We ran r2SCAN, harmonic on Sc2Au (Pnma) (element: Au) and found that its single-axis r.m.s. atomic displacement √⟨u²⟩ of Au at T = 298 K (r2SCAN meta-GGA) is 0.09 Å.